Computed values

RPBE run on monoclinic Ce2Ni4Ga3 (space group C2/m), (001) surface, slab: large finished: E_ads(C) from RPBE = 2.07 eV, E_ads(O) from RPBE = -2.20 eV, RPBE adsorption energy difference E_ads(C) − E_ads(O) = 4.27 eV
r2SCAN+rVV10 run on monoclinic Ag16HfSn7Te16Se8 (space group Pm) finished: cell volume per atom = 30.9 Å³/atom
r2SCAN+rVV10 run on FeSi2 (space group Cmce) finished: magnetic moment per atom = 0.00 μB/atom
RPBE run on Hf2CuAs (space group P21/m), (10-1) surface (remark: on (10−1), next to Cu and Hf) finished: RPBE activation energy for H2 dissociation from the gas phase = 0.12 eV, RPBE transition-state energy for H2 dissociation = 0.12 eV, E_ads(dissociated H2, adjacent fragments, RPBE) = -0.56 eV
the study of a defect in HSE06 (with r2SCAN+rVV10's lattice and size correction) run on tetragonal ordered Mg0.75Cd0.25Te (space group P-4m2), Sc dopant on a Mg site finished: deepest defect transition level measured from the nearer of the VBM and CBM (HSE06) = 0.61 eV, dopant donor ionisation energy from the conduction-band edge calculated with HSE06 = 0.61 eV
DFT (r2SCAN) run on monoclinic Ir8As23Se (space group Pm) finished: bulk modulus K = 140 GPa
DFT (r2SCAN) run on orthorhombic Ca2In3Sn3 (space group Pmmm), (001) surface finished: surface formation energy = 0.64 J m-2
r2SCAN+rVV10 run on TlAgTe (space group Pnma), (012) surface (remark: perhaps lowered by a distortion) finished: surface formation energy = 0.45 J m-2